Calculated properties

| formula | case | theory | remark | result |
|---|---|---|---|---|
| Ru monomer on Mo(110) with a quarter of the first-layer atoms replaced by Ga | - | r2SCAN+rVV10 | the added element's arrangement is assumed | distance to the nearest Mo atom (at the easiest hop's saddle) 2.20 Å; height above the clean surface's outermost atom (at the easiest hop's saddle) 1.54 Å; Bader charge (at the easiest hop's saddle) -0.49 e; magnitude of its Hirshfeld spin moment (at the easiest hop's saddle) 0.40 μB |
| Si (Fd-3m) with Sn on 3.12% of the Si sites (1.5×10²¹ cm⁻³) | periodic array of neutral dopants, at the undoped r2SCAN lattice, no spin-orbit coupling | r2SCAN | not checked against measurements | band velocity relative to the undoped band's (corrected for the array's band folding, conduction band, at the level that one electron per dopant would reach) 1.01; spectral weight kept by the unfolded band (conduction band, at the level that one electron per dopant would reach) 98 %; share of the band on Sn (conduction band, at the level that one electron per dopant would reach) 4.4 %; share of the band on the replaced atom before doping (conduction band, at the level that one electron per dopant would reach) 3.1 % |
| amorphous multicomponent oxide with In, Ga and Zn cations in a mole ratio of 1:1:4 | Ga atom (bonded to 5 O; 3.61 Å from the defect) at interstitial H (charge -1; as H on metal; nearest metals Zn at 1.7 Å, In at 1.8 Å, Zn at 2.6 Å, Ga at 3.2 Å and Zn at 3.2 Å) | r2SCAN | such values missed their lab check; a learned potential made the glass; usually not the lowest form at this charge | quadrupole coupling C_Q of ⁷¹Ga 25.0 MHz; field-gradient asymmetry η 0.49 |
| clean (110) facet of W | reaction Hf(NEtMe)4 → Hf(NEtMe)3* + NEtMe* (Hf(NEtMe)4 = tetrakis(ethylmethylamido)hafnium) at a full inhibitor layer of bis(dimethylamino)dimethylsilane (bound by SiMe2(NMe2)2 → SiC4H12N* + C2H6N*; 1.3 per nm²), supercell area of 1.48 nm² | rev-vdW-DF2//r2SCAN+rVV10 | not checked against measurements; an unconfirmed saddle; the inhibitors move aside, over an unknown barrier; the top may be a constrained point on the way into the layer | transition-state energy (relative to the separated reactants) 2.14 eV; activation barrier (from the adsorbed state) 2.87 eV; shift of the transition-state energy by the inhibitor (inhibited less uninhibited surface, each at its best site) 4.84 eV |
| amorphous InGaZnO4 generated with a cooling rate of 3 K/ps | O atom (neighbours Ga at 1.82 Å (which has 3 O), Zn at 1.89 Å (4 O), In at 2.18 Å (6 O); 3.0 Å from the defect) at an O vacancy holding one H (charge 0; as H on metal; the missing O was bonded to 1 In, 1 Ga and 2 Zn; nearest metals Ga at 1.8 Å, Zn at 2.1 Å, In at 2.4 Å, Zn at 2.5 Å and Ga at 3.5 Å) | HSE06 on r2SCAN geometries | not checked against measurements; a learned potential made the glass; it may ionize in a larger cell; this form is never the stable one in HSE06 | isotropic ¹⁷O hyperfine coupling -44.4 MHz; principal ¹⁷O hyperfine value (smallest in size) -32.3 MHz; principal ¹⁷O hyperfine value (middle in size) -33.0 MHz; principal ¹⁷O hyperfine value (largest in size) -68.0 MHz |
| initial complex formed between RhCl(CO)2 and H2O in the gas phase before the oxidative-addition step that yields RhH(OH)Cl(CO)2 | singlet state | ωB97X-D3(BJ) | - | entropy at 298 K and 1 bar relative to the separated reactants -144.1 J/(mol K); total Hirshfeld charge on the first reactant's atoms -0.15 e |
| loss of neutral OH from SeO2(OH)⁻ to form SeO2⁻ in the gas phase | - | ωB97M-V//ωB97X-D3(BJ) | not checked against measurements | dissociation energy at 0 K 3.03 eV |
| amorphous SiO2 with 4.1 OH per nm² | reaction Ru(tmm)(CO)3 → Ru(tmm)(CO)2* + CO (Ru(tmm)(CO)3 = tricarbonyl(trimethylenemethane)ruthenium) at a full inhibitor layer of trimethoxy(phenyl)silane (bound by SiPh(OMe)3 + H* → SiC8H11O2* + CH4O; 2.1 per nm²), 1.45 nm² cell, gas at 10 Pa | transition-state theory on r2SCAN+rVV10 | not checked against measurements; one patch of a glass that a learned potential made; the slab has a lower form; with estimated vibrations | log10 of the net rate per site in s⁻¹, ignoring competing reactions (150 °C) -23.0; log10 of the net rate per site in s⁻¹, ignoring competing reactions (250 °C) -19.0; log10 of the net rate per site in s⁻¹, ignoring competing reactions (350 °C) -16.2 |